ordered V₆Cd₀.₅Hg₀.₅Ge (Fm-3) by GGA-PBEsol -> density 8.008 g/cm³, mean distance to the nearest neighbour 2.388 Å, lattice constant a 9.609 Å, mean distance from Hg to its 12 nearest neighbours 2.728 Å, mean distance from Cd to its 12 nearest neighbours 2.696 Å
NiPd₂PtSiGe₃ (Pm) by GGA-PBEsol -> density 9.894 g/cm³, mean distance to the nearest neighbour 2.413 Å, lattice constant a 5.581 Å, lattice constant b 3.557 Å, lattice constant c 6.024 Å, β of the conventional cell 90.16 °
HfGeW2O10 (Pmm2) by GGA-PBEsol -> density 7.360 g/cm³, mean distance to the nearest neighbour 1.849 Å, lattice constant a 3.731 Å, lattice constant b 7.366 Å, lattice constant c 6.393 Å, mean distance from Hf to its 7 nearest neighbours 2.157 Å
A15 Nb₃Ge (Pm-3n) by GGA-PBE -> density 8.516 g/cm³, mean distance to the nearest neighbour 2.654 Å, lattice constant a 5.155 Å, mean distance from Ge to its 12 nearest neighbours 2.882 Å; vs observed: density 8.47 g/cm³ (β-W type, X-ray density), a = 5.158 Å (A15, neutron irradiated to 2.1e19 n/cm2, disordered, X-ray diffraction)
ordered GaTe₀.₅Se₀.₂₅S₀.₂₅ (P3m1) by PBE+D3(BJ) -> density 5.066 g/cm³, mean distance to the nearest neighbour 2.494 Å, mean distance from Se to its 3 nearest neighbours 2.512 Å, mean distance from S to its 3 nearest neighbours 2.436 Å
GaInZnTe₄ (I-4) by r²SCAN -> density 5.567 g/cm³, mean distance to the nearest neighbour 2.675 Å, lattice constant a 6.060 Å, lattice constant c 12.35 Å, mean distance from In to its 4 nearest neighbours 2.812 Å, mean distance from Ga to its 4 nearest neighbours 2.647 Å
SnSiGe2 (I212121) by GGA-PBEsol -> density 4.905 g/cm³, mean distance to the nearest neighbour 2.474 Å, lattice constant a 5.835 Å, lattice constant b 5.838 Å, lattice constant c 11.61 Å, mean distance from Ge to its 4 nearest neighbours 2.491 Å
ordered In₀.₅GaAl₀.₅O₃ (R3) by GGA-PBEsol -> density 6.183 g/cm³, mean distance to the nearest neighbour 1.936 Å, lattice constant a 5.074 Å, lattice constant c 13.63 Å, mean distance from In to its 6 nearest neighbours 2.172 Å, mean distance from Ga to its 6 nearest neighbours 2.020 Å
Ba₄F₄I₃Cl (I4mm) by GGA-PBEsol -> density 5.280 g/cm³, mean distance to the nearest neighbour 2.914 Å, lattice constant a 6.412 Å, lattice constant c 15.93 Å, mean distance from I to its 18 nearest neighbours 3.945 Å, mean distance from Cl to its 18 nearest neighbours 3.859 Å
TaYO₄ (P2₁) by GGA-PBE -> density 7.601 g/cm³, mean distance to the nearest neighbour 2.042 Å, lattice constant a 5.199 Å, lattice constant b 5.219 Å, lattice constant c 5.427 Å, β of the conventional cell 97.88 °; vs observed: TaYO4 (phase not stated): density 7.5 g/cm³ (Nb-activated phosphor)
Mo₃SnW₄S₁₆ (P-6m2) by PBE+D3(BJ) -> density 6.371 g/cm³, mean distance to the nearest neighbour 2.420 Å, lattice constant a 6.444 Å, lattice constant c 11.99 Å, mean distance from Mo to its 6 nearest neighbours 2.410 Å, mean distance from Sn to its 6 nearest neighbours 2.522 Å
Cd6Se3Te2S (Cm) by GGA-PBEsol -> density 5.627 g/cm³, mean distance to the nearest neighbour 2.621 Å, lattice constant a 7.566 Å, lattice constant b 13.12 Å, lattice constant c 7.558 Å, β of the conventional cell 109.4 °
ScInCd2Al2O8 (Pm) by GGA-PBE -> density 5.418 g/cm³, mean distance to the nearest neighbour 2.002 Å, lattice constant a 5.798 Å, lattice constant b 3.335 Å, lattice constant c 9.197 Å, β of the conventional cell 102.5 °
Si₂GeC (P-4m2) by GGA-PBEsol -> density 3.927 g/cm³, mean distance to the nearest neighbour 2.060 Å, mean distance from C to its 4 nearest neighbours 1.975 Å, mean distance from Ge to its 4 nearest neighbours 2.313 Å
MoV₂TaO₆ (R3) by r²SCAN (remark: doubtful: the run may have ended in a false, metastable or unconverged electronic or spin state) -> density 7.456 g/cm³, mean distance to the nearest neighbour 2.009 Å, lattice constant a 4.879 Å, lattice constant c 15.38 Å, mean distance from V to its 6 nearest neighbours 2.065 Å, mean distance from Ta to its 6 nearest neighbours 2.021 Å
ZrMoWN3 (Cmc21) by r²SCAN -> density 10.59 g/cm³, mean distance to the nearest neighbour 2.182 Å, lattice constant a 2.958 Å, lattice constant b 15.06 Å, lattice constant c 5.817 Å, mean distance from Mo to its 6 nearest neighbours 2.224 Å